Within DFT (PBEsol), monoclinic BaSF6 in C2, no. 5 is found to have a density of 3.651 g/cm³, a mean distance to the nearest neighbour of 1.946 Å and a β of the conventional cell of 111.9 °.